DFT (r2SCAN) gives SrEu (space group #65) an electronic DOS in a window of about ±0.4 eV centered on the Fermi energy of 1.539 states/eV per atom and a largest local spin magnetic moment μ_spin of 7.303 Bohr magnetons.
SCAN gives Ag9InSn2 (space group #3) an electronic DOS in a window of about ±0.4 eV centered on the Fermi energy of 0.273 states/eV per atom.
GFN1-xTB (tight binding) gives Mo3ReS8 (space group #44) ((010)-plane biaxial strain: +1%) an electronic DOS in a window of about ±0.4 eV centered on the Fermi energy of 0.236 states/eV per atom.
DFT (PBE) gives PdFePtNi9 (space group #99) an electronic DOS in a window of about ±0.4 eV centered on the Fermi energy of 1.262 states/eV per atom, a spin polarization around the Fermi energy of -58.71 % and a largest local spin magnetic moment μ_spin of 2.882 Bohr magnetons.
PBE+D3(BJ) gives SnMoSe4 (space group P-3m1) an electronic DOS in a window of about ±0.4 eV centered on the Fermi energy of 0.281 states/eV per atom.
DFT (PBEsol) gives Li2MnTa3O8 (space group #160) (+3% axial strain in the [0001] direction) an electronic DOS in a window of about ±0.4 eV centered on the Fermi energy of 0.280 states/eV per atom, a spin polarization around the Fermi energy of 6.65 %, a largest local spin magnetic moment μ_spin of 4.167 Bohr magnetons, a strain energy of 3.376 meV per atom and an applied uniaxial stress (σ > 0 for tension) of 3.573 GPa.
DFT (LDA) gives Hf4AlN3 (space group #194) an electronic DOS in a window of about ±0.4 eV centered on the Fermi energy of 0.228 states/eV per atom.
DFT (PBE) gives RbLiTi4O8 (space group #216) an electronic DOS in a window of about ±0.4 eV centered on the Fermi energy of 0.382 states/eV per atom, a spin polarization around the Fermi energy of 14.34 % and a largest local spin magnetic moment μ_spin of 0.158 Bohr magnetons.
rev-vdW-DF2 gives MgCuO2 (space group P4mm) (remark: doubtful) an electronic DOS in a window of about ±0.4 eV centered on the Fermi energy of 0.333 states/eV per atom.
GFN1-xTB (tight binding) gives TaW3S7Se (space group P3m1) (-3% biaxial strain in the (0001) plane) an electronic DOS in a window of about ±0.4 eV centered on the Fermi energy of 0.253 states/eV per atom, a strain energy of 23.09 meV per atom and an avg. in-plane stress (+ = tension) of -7.587 GPa.
DFT (LDA) predicts that spinel MgTi2O4 has an electronic DOS in a window of about ±0.4 eV centered on the Fermi energy of 0.590 states/eV per atom and a largest local spin magnetic moment μ_spin of 0.000 Bohr magnetons.
optB88-vdW predicts that Hf2SSeTe2 (space group P3m1) (P3m1 order with 30% unlike pairs) has an electronic DOS in a window of about ±0.4 eV centered on the Fermi energy of 0.227 states/eV per atom.
revPBE gives ordered Hf0.5Ti0.5N (space group #12) an electronic DOS in a window of about ±0.4 eV centered on the Fermi energy of 0.404 states/eV per atom.
PBE+D3(BJ) predicts that NbW2MoS8 (space group #44) (-4.5% axial strain in the [001] direction) (remark: doubtful: the average over energy may be far from the value at the Fermi level itself, and can even change the other way) has an electronic DOS in a window of about ±0.4 eV centered on the Fermi energy of 0.256 states/eV per atom.
DFT (r2SCAN) predicts that Al4N3Sb (space group #156) (remark: doubtful: the cells may differ in a second way, such as a distortion that only some of them made, so their differences needn't come from the stated change) has an electronic DOS in a window of about ±0.4 eV centered on the Fermi energy of 0.110 states/eV per atom.
DFT (r2SCAN) gives TiTa2NbO8 (space group Immm) (at 6 GPa) an electronic DOS in a window of about ±0.4 eV centered on the Fermi energy of 0.477 states/eV per atom.
DFT (r2SCAN) gives Mn5CdTe (space group #123) an electronic DOS in a window of about ±0.4 eV centered on the Fermi energy of 0.736 states/eV per atom and a largest local spin magnetic moment μ_spin of 3.806 Bohr magnetons.
DFT (PBEsol) predicts that Ta4Co7Cu (space group #12) ((100)-plane biaxial strain: +0.5%) has an electronic DOS in a window of about ±0.4 eV centered on the Fermi energy of 1.349 states/eV per atom, a strain energy of 0.859 meV per atom and an avg. in-plane stress (+ = tension) of 2.484 GPa.
AM05 gives Pt4Ni4GeSi7 (space group #6) an electronic DOS in a window of about ±0.4 eV centered on the Fermi energy of 0.322 states/eV per atom.
DFT (PBE) predicts that In6NP3Sb2 (space group P3m1) (-0.8% uniaxial strain along [1-100]) (remark: doubtful: the k-mesh, or the interpolation on it, may be too coarse) has an electronic DOS in a window of about ±0.4 eV centered on the Fermi energy of 0.098 states/eV per atom.
rVV10 predicts that AlB2As3 (space group #156) ((0001)-plane biaxial strain: -0.8%) has an electronic DOS in a window of about ±0.4 eV centered on the Fermi energy of 0.230 states/eV per atom, a strain energy of 2.063 meV per atom and an avg. in-plane stress (+ = tension) of -2.208 GPa.
DFT (PBEsol) predicts that Fe9CoPd2 (space group #123) ((001)-plane biaxial strain: +1.5%) has an electronic DOS in a window of about ±0.4 eV centered on the Fermi energy of 0.860 states/eV per atom, a spin polarization around the Fermi energy of -47.38 %, a largest local spin magnetic moment μ_spin of 2.812 Bohr magnetons, a strain energy of 1.981 meV per atom and an avg. in-plane stress (+ = tension) of 1.733 GPa.
DFT (PBEsol) predicts that Zr2WMo3N6 (space group #156) ((11-20)-plane biaxial strain: -1%) has an electronic DOS in a window of about ±0.4 eV centered on the Fermi energy of 0.372 states/eV per atom, a strain energy of 4.704 meV per atom and an avg. in-plane stress (+ = tension) of -7.063 GPa.
vdW-DF2 gives Pt3IrSi4 (space group #8) (-1.5% [001] uniaxial strain, lateral dimensions fixed) an electronic DOS in a window of about ±0.4 eV centered on the Fermi energy of 0.225 states/eV per atom.